Calculated properties

At the r2SCAN+rVV10 level, MnIr(110) [P4/mmm] grown on Al2O3(11-23) [R-3c] shows a minimum atom–atom distance between film and substrate of 2.02 Å and an interface dipole of 1.26 eV.
According to r2SCAN+rVV10, ZrTe3(001) [P2_1/m] grown on SrMg2Sb2(0001) [P-3m1] has a minimum atom–atom distance between film and substrate of 2.91 Å and an interface dipole of 0.806 eV.